Computed values

2H-WSe2 (P63/mmc) with Cl on 2.08% of the Se sites (6.7×10²⁰ cm⁻³), bulk layered crystal, periodic array of neutral dopants, at the undoped r2SCAN+rVV10 lattice, no spin-orbit coupling by HSE06 on r2SCAN+rVV10 geometries (remark: not checked against measurements) → dopant scattering potential for electrons (rms matrix element times cell volume, between states 0.64 Å⁻¹ apart and 0.01 eV from the band edge) 47 eV Å³
β-Ga2O3 (C2/m) with Ce on 1.67% of the Ga sites (6.3×10²⁰ cm⁻³), periodic array of neutral dopants, site beside 6 O, at the undoped r2SCAN lattice, no spin-orbit coupling by LAK on r2SCAN geometries (remark: not checked against measurements; dopant states pin the Fermi level, so the carrier count is an estimate) → dopant scattering potential for electrons (rms matrix element times cell volume, between states 0.56 Å⁻¹ apart and 0.92 eV from the band edge) 28 eV Å³
Zn2SnO4 (P4122) containing 7.7×10²⁰ cm⁻³ substitutional Ti on Zn sites (3.12% site fraction), periodic array of neutral dopants, site beside 6 O, at the undoped r2SCAN lattice, no spin-orbit coupling by r²SCAN (remark: not checked against measurements) → dopant scattering potential for electrons (rms matrix element times cell volume, between states 0.63 Å⁻¹ apart and 1.11 eV from the band edge) 13 eV Å³
GaAlAs2:S (P-4m2, [S] = 3.4×10²⁰ cm⁻³, 1.56% of As sites), ordered alloy, periodic array of neutral dopants, at the undoped r2SCAN lattice, no spin-orbit coupling by r²SCAN (remark: not checked against measurements) → dopant scattering potential for electrons (rms matrix element times cell volume, between states 1.11 Å⁻¹ apart and 0.00 eV from the band edge) 130 eV Å³
GaSb:Sn (F-43m, N_Sn = 2.7×10²⁰ cm⁻³, 1.56% of Ga sites), periodic array of neutral dopants, at the undoped r2SCAN+rVV10 lattice, no spin-orbit coupling by TASK on r2SCAN geometries (remark: not checked against measurements) → dopant scattering potential for electrons (rms matrix element times cell volume, between states 0.89 Å⁻¹ apart and 0.18 eV from the band edge) 86 eV Å³
heavily Ti-doped α-Ga2O3 (R-3c), [Ti] = 6.5×10²⁰ cm⁻³ (1.56% of Ga sites), periodic array of neutral dopants, at the undoped r2SCAN lattice, site symmetry 1, no spin-orbit coupling by r²SCAN (remark: not checked against measurements; another form is close in energy, and other methods may prefer it; dopant states pin the Fermi level, so the carrier count is an estimate) → dopant scattering potential for electrons (rms matrix element times cell volume, between states 0.59 Å⁻¹ apart and 1.04 eV from the band edge) 42 eV Å³
Zn2SnO4 (P4122) doped to 1.5×10²¹ cm⁻³ with W on the Sn sublattice (12.5% of sites), periodic array of neutral dopants, at the undoped r2SCAN lattice, no spin-orbit coupling by HSE06 on r2SCAN geometries (remark: not checked against measurements) → dopant scattering potential for electrons (rms matrix element times cell volume, between states 0.81 Å⁻¹ apart and 1.69 eV from the band edge) 46 eV Å³
Si3Ge:Bi (P-4m2, [Bi] = 1.9×10²⁰ cm⁻³, 1.56% of Ge sites), ordered alloy, periodic array of neutral dopants, at the undoped r2SCAN lattice, no spin-orbit coupling by r²SCAN (remark: not checked against measurements) → dopant scattering potential for electrons (rms matrix element times cell volume, between states 0.40 Å⁻¹ apart and 0.20 eV from the band edge) 88 eV Å³
2H-phase MoS2 (P63/mmc) with 6.25% substitution of Te for S (dopant density 2.3×10²¹ cm⁻³), bulk layered crystal, periodic array of neutral dopants, at the undoped r2SCAN+rVV10 lattice, no spin-orbit coupling by LAK on r2SCAN+rVV10 geometries (remark: not checked against measurements) → dopant scattering potential for electrons (rms matrix element times cell volume, between states 1.14 Å⁻¹ apart and 0.02 eV from the band edge) 13 eV Å³
InSb:Bi (F-43m, N_Bi = 4.5×10²⁰ cm⁻³, 3.12% of Sb sites), periodic array of neutral dopants, at the undoped r2SCAN+rVV10 lattice, no spin-orbit coupling by TASK on r2SCAN geometries (remark: not checked against measurements) → dopant scattering potential for electrons (rms matrix element times cell volume, between states 0.83 Å⁻¹ apart and 0.74 eV from the band edge) 25 eV Å³
SrTiO3 in the cubic Pm-3m structure with 6.25% of the Ti atoms replaced by W (1.0×10²¹ cm⁻³), periodic array of neutral dopants, at the undoped r2SCAN lattice, no spin-orbit coupling by TASK on r2SCAN geometries (remark: not checked against measurements) → dopant scattering potential for electrons (rms matrix element times cell volume, between states 0.80 Å⁻¹ apart and 0.09 eV from the band edge) 82 eV Å³
P63mc phase of AlN incorporating 1.3×10²¹ Si atoms per cm³ in place of 2.78% of its Al atoms, periodic array of neutral dopants, at the undoped r2SCAN lattice, site symmetry m, no spin-orbit coupling by TASK on r2SCAN geometries (remark: not checked against measurements; another form is close in energy, and other methods may prefer it) → dopant scattering potential for electrons (rms matrix element times cell volume, between states 0.63 Å⁻¹ apart and 0.80 eV from the band edge) 47 eV Å³